Computed values

We ran PBE0@PBE on an atomically thin sheet of hafnium diselenide (180°-twisted bilayer, Se-on-Hf stacking) and found that its computed direct gap Eg,dir is 3.029 eV. When an atomically thin sheet of BiSbSe₂Te (parallel bilayer, Se-on-Se stacking) is calculated with r2SCAN+rVV10, the computed direct gap Eg,dir is 1.151 eV. We ran HSE06 on an atomically thin sheet of molybdenum ditelluride (2L, θ = 180°, Te-over-hollow registry) and found that its computed direct gap Eg,dir is 1.606 eV. We ran optB88-vdW on an atomically thin sheet of indium monosulfide (2L, θ = 180°, S-over-hollow registry) and found that its computed direct gap Eg,dir is 1.298 eV. When an atomically thin sheet of BiSbTe₃ (two monolayers stacked with a 180° twist, tellurium above tellurium) is calculated with HSE06@PBE, the computed direct gap Eg,dir is 1.151 eV. We ran HSEsol on an atomically thin sheet of ZrSSe and found that its computed direct gap Eg,dir is 1.991 eV. We ran HSE06 on an atomically thin sheet of antimony(III) telluride and found that its computed direct gap Eg,dir is 1.237 eV. We ran vdW-DF-cx on a sheet of Bi2Se2Te (two layers, turned 180°, Se over Te) and found that its computed direct gap Eg,dir is 0.820 eV.